First-principles data

Formula  Theory  Theoretical density [g/cc]  Decomposition energy (negative if stable) [meV atom⁻¹]  Cohesive energy per atom [eV atom⁻¹]  Fermi-level density of states [per eV per atom]
perovskite-type GdRh₃B  r2SCAN meta-GGA  10.74  -51  6.10  0.44